HSE06 (relaxed in HSE06) run on an O vacancy holding one H in amorphous InGaZnO4 of low density (5.24 g/cm³) (remark: a learned potential made the glass; not checked against measurements; leaves out levels buried in the valence band; some of its traps are shallow in r2SCAN, and may ionise in a larger cell) finished: std. dev. over sites of the occupied defect KS level, charge -1 = 0.33 eV